DFT results

Formula & System & Functional & Remark & Shortest Ge-Cu distance from the solute [Å] & Shortest Ge-Ta distance from the solute [Å] & Bader charge of the Ge solute [e] & Voronoi volume of the Ge solute [Å³] \\
\hline
Ge atom at the Cu/Ta2N coincidence interface with Cu(111) parallel to Ta-terminated trigonal Ta2N(0001) & energetically preferred site, 0.72 nm² of interface per solute atom, 13:9 surface cells matched at 13.9°, mismatch strain of -1.2% and -1.2% taken up by Ta2N & DFT (r2SCAN) & an idealized interface, with no sites tried inside the Ta2N & 2.40 & 2.70 & -0.35 & 12.8 \\